Calculated properties

| crystal | symmetry | case | functional | remark | result |
|---|---|---|---|---|---|
| Mg1 Nb3 | Pm-3n | under biaxial strain of -1% in the (001) plane | GGA-PBEsol | - | density 7.073 g/cm³; mean distance to the nearest neighbour 2.642 Å; shortest distance from Nb to its first shell of neighbours 2.501 Å; longest distance from Nb to its first shell of neighbours 3.261 Å; strain normal to the (001) plane 1.717 % |
| Ge2 Si1 Sn1 | I-42d | +2% [001] uniaxial strain | B3PW91 | - | calculated smallest direct gap 0.974 eV |
| HfZr2Zn | Fm-3m | - | GGA-PBE | - | density of states within about 0.2 eV of the Fermi level 1.220 states/eV per atom; mean Fermi velocity 2.923 10⁵ m/s |
| Au1 In1 | Pm-3m | - | r²SCAN | doubtful | mean Fermi velocity 10.70 10⁵ m/s |